Simulation summary

| Crystal | Symmetry | Theory | Mean atomic volume [Å³ per atom] |
|---|---|---|---|
| aluminum monoselenide | C2/m, #12 | LDA | 24.6 |